formula	symmetry	method	formation energy [eV/atom]	experimental value
PdW7Se16	No. 1	r²SCAN+rVV10	-0.48	-
CsRbS	No. 129	r²SCAN+rVV10	-1.24	-
AlSiO3	P-31m	r²SCAN+rVV10	-2.98	-
Zr6C2O	No. 58	r²SCAN	-1.10	-
RbKCl2	No. 166	r²SCAN	-2.23	-
ThSbTe	P4/nmm	r²SCAN+rVV10	-1.23	-
NiAs-type vanadium phosphide	-	GGA-PBEsol	-0.92	formation enthalpy = -255.2 kJ/mol (298 K, relative to red phosphorus)
K16GeSi7Se8S16	Cm	r²SCAN+rVV10	-1.23	-